formula; case; theory; remark; ¹⁷O quadrupole coupling C_Q (eQV_zz/h) [MHz]
amorphous phase of InGaZnO4 (3 K/ps quench); "O atom (bonded to 1 In, 1 Ga and 1 Zn; 2.77 Å from the defect) at an O vacancy holding one H (charge +1; as H on metal; the missing O was bonded to 2 Ga and 1 Zn; nearest metals Ga at 1.7 Å, Zn at 1.8 Å, Ga at 2.1 Å, Zn at 3.6 Å and In at 3.6 Å)"; LAK on r2SCAN geometries; "such values missed their lab check; a learned potential made the glass; includes a lasting rearrangement of the glass"; 3.11